formula, symmetry, system, theory, surface energy per unit area [J/m2]
ScK₃F₆, Ia-3, (100) surface, r²SCAN, 0.4
Pt₈K₂Ge, Amm2, (010) surface, GGA-PBEsol, 1.1
Al₂TiSi, I-4m2, (112) surface, r²SCAN, 1.4
Ba₄Sb₂Te, Pbam, (111) surface, r2SCAN+rVV10, 0.5